Calculated properties

SCAN gives TiN (pressure: 10 GPa) a DOS within ~0.2 eV of E$_F$ of 0.387 states/eV per atom and a mean magnitude of the group velocity on the Fermi surface of 7.627 10⁵ m/s.
PBEsol gives PtNiAl3 (P3m1) (-1.5% biaxial strain in the (11-20) plane) a DOS within ~0.2 eV of E$_F$ of 0.209 states/eV per atom, an E$_{strain}$ of 6.469 meV per atom and an average in-plane stress (σ$_{xx}$ + σ$_{yy}$)/2 (tensile > 0) of -4.812 GPa.
LDA predicts that LaHfSr$_2$O$_6$ (Fm$\bar{3}$m) has a DOS within ~0.2 eV of E$_F$ of 0.596 states/eV per atom.
r²SCAN+rVV10 predicts that ScCuAsCl (R3m) has a DOS within ~0.2 eV of E$_F$ of 0.852 states/eV per atom and a mean magnitude of the group velocity on the Fermi surface of 2.636 10⁵ m/s.
LDA predicts that Pd$_2$SrGe$_2$ (I4/mmm) has a DOS within ~0.2 eV of E$_F$ of 0.550 states/eV per atom.
PBE+D3(BJ) gives ZrSnAs2I2 (P2/m) a DOS within ~0.2 eV of E$_F$ of 0.575 states/eV per atom.
PBEsol gives Ni$_3$PdGe$_4$ (Pm) (pressure: 1.5 GPa) a DOS within ~0.2 eV of E$_F$ of 0.337 states/eV per atom.
LDA gives TiNbPb$_2$O$_6$ (P4/mmm) (under biaxial strain of +2.4% in the (110) plane) (remark: doubtful: the k-mesh, or the interpolation on it, may be too coarse) a DOS within ~0.2 eV of E$_F$ of 0.235 states/eV per atom.
WC predicts that NbTaAsP (Imm2) (under uniaxial strain of +0.8% in the [010] direction) has a DOS within ~0.2 eV of E$_F$ of 0.150 states/eV per atom and a mean magnitude of the group velocity on the Fermi surface of 3.471 10⁵ m/s.
PBEsol gives Mo$_3$WN$_4$ (C2/m) (+2.4% biaxial (100) strain at constant perpendicular cell length) a DOS within ~0.2 eV of E$_F$ of 0.445 states/eV per atom, an E$_{strain}$ of 27.89 meV per atom and an average in-plane stress (σ$_{xx}$ + σ$_{yy}$)/2 (tensile > 0) of 18.00 GPa.
PBEsol gives NbFePb$_2$O$_6$ (P4/mmm) (under uniaxial strain of -0.8% in the [001] direction) a DOS within ~0.2 eV of E$_F$ of 0.334 states/eV per atom, a degree of spin polarisation around E$_F$ of -49.07 %, a maximum local spin moment of 2.880 μB, an E$_{strain}$ of 0.525 meV per atom and an axial stress under uniaxial loading (tensile positive) of -1.158 GPa. When unstrained PbFe0.5Nb0.5O3 (alloy, rhombohedral perovskite, R3) is measured, the ordered moment is 0.8 μB (polycrystal, for Fe, 77 K, neutron diffraction).
PBEsol gives TiZrSi$_4$ (F222) (under uniaxial strain of +2.4% in the [100] direction) a DOS within ~0.2 eV of E$_F$ of 0.356 states/eV per atom.
PBE predicts that Sn$_2$Pd$_3$Ni$_3$ (Pm) (at the lattice parameters of Ni$_3$Cu$_3$Sn$_2$) has a DOS within ~0.2 eV of E$_F$ of 0.486 states/eV per atom.
LDA gives NbMoPt2 (Pmm2) a DOS within ~0.2 eV of E$_F$ of 0.515 states/eV per atom and a mean magnitude of the group velocity on the Fermi surface of 5.071 10⁵ m/s.
PBE+D3(BJ) gives WReSe$_4$ (P$\bar{6}$m2) a DOS within ~0.2 eV of E$_F$ of 0.548 states/eV per atom, a degree of spin polarisation around E$_F$ of 11.08 % and a maximum local spin moment of 0.324 μB.
rVV10 predicts that Ge$_3$SiC$_2$ (P3m1) has a DOS within ~0.2 eV of E$_F$ of 0.283 states/eV per atom.
r2SCAN gives B2 MoW a DOS within ~0.2 eV of E$_F$ of 0.469 states/eV per atom, a mean magnitude of the group velocity on the Fermi surface of 6.656 10⁵ m/s, an isotropic shear modulus μ (Hill approximation) of 145.4 GPa, a Young's modulus (Voigt–Reuss–Hill average) of 376.2 GPa, a C$_{11}$ of 538.3 GPa and a C$_{12}$ of 187.2 GPa.
LDA gives Nb$_2$TaN$_3$ (Immm) a DOS within ~0.2 eV of E$_F$ of 0.466 states/eV per atom.
PBEsol predicts that PtIn2 (Fm-3m) (+1% biaxial strain in the (001) plane) has a DOS within ~0.2 eV of E$_F$ of 0.384 states/eV per atom, a mean magnitude of the group velocity on the Fermi surface of 11.25 10⁵ m/s, an E$_{strain}$ of 1.748 meV per atom and an average in-plane stress (σ$_{xx}$ + σ$_{yy}$)/2 (tensile > 0) of 1.282 GPa.
AM05 gives zinc-blende SnGe (remark: doubtful) a DOS within ~0.2 eV of E$_F$ of 0.043 states/eV per atom.
optB88-vdW gives MnBiTe$_3$ (C2/m) a DOS within ~0.2 eV of E$_F$ of 0.228 states/eV per atom and a maximum local spin moment of 3.381 μB.
LAK predicts that B1 ZrN has a DOS within ~0.2 eV of E$_F$ of 0.319 states/eV per atom and a mean magnitude of the group velocity on the Fermi surface of 10.55 10⁵ m/s.
optB88-vdW predicts that GeSn$_7$ (P$\bar{4}$3m) (under uniaxial strain of -0.8% in the [110] direction) has a DOS within ~0.2 eV of E$_F$ of 0.102 states/eV per atom, an E$_{strain}$ of 0.384 meV per atom and an axial stress under uniaxial loading (tensile positive) of -0.434 GPa.
WC predicts that Al$_2$MgCGe (P3m1) (pressure: 4.5 GPa) has a DOS within ~0.2 eV of E$_F$ of 0.161 states/eV per atom.
LDA gives Hf$_2$TiSi$_6$ (C222) a DOS within ~0.2 eV of E$_F$ of 0.385 states/eV per atom.
PBE+D3(BJ) gives Ag$_2$Te (F$\bar{4}$3m) (pressure: 2 GPa) (remark: doubtful: the average over energy may be far from the value at the Fermi level itself, and can even change the other way) a DOS within ~0.2 eV of E$_F$ of 0.113 states/eV per atom.
PBE gives Al$_6$NbMo (C2/m) (pressure: 8 GPa) a DOS within ~0.2 eV of E$_F$ of 0.400 states/eV per atom.
PBEsol predicts that B2 MgAg (at the lattice parameters of AgCd) has a DOS within ~0.2 eV of E$_F$ of 0.278 states/eV per atom and a mean magnitude of the group velocity on the Fermi surface of 12.73 10⁵ m/s.
PBE predicts that Hf3Zr2C2N3 (R3m) (+0.8% biaxial strain in the (0001) plane) has a DOS within ~0.2 eV of E$_F$ of 0.241 states/eV per atom, an E$_{strain}$ of 2.400 meV per atom and an average in-plane stress (σ$_{xx}$ + σ$_{yy}$)/2 (tensile > 0) of 4.043 GPa.
PBE+D2 predicts that Mn2Sb2O5 (P-3m1) (at 4.5 GPa) (remark: doubtful: the average over energy may be far from the value at the Fermi level itself, and can even change the other way) has a DOS within ~0.2 eV of E$_F$ of 0.122 states/eV per atom and a degree of spin polarisation around E$_F$ of 67.85 %.
PBEsol predicts that CoRu$_7$ (P4/mmm) (under uniaxial strain of +1.6% in the [001] direction) has a DOS within ~0.2 eV of E$_F$ of 1.128 states/eV per atom, an E$_{strain}$ of 3.861 meV per atom and an axial stress under uniaxial loading (tensile positive) of 6.025 GPa.
rev-vdW-DF2 gives ZrSnVSe$_6$ (P3m1) a DOS within ~0.2 eV of E$_F$ of 0.379 states/eV per atom, a degree of spin polarisation around E$_F$ of 62.84 % and a maximum local spin moment of 1.327 μB.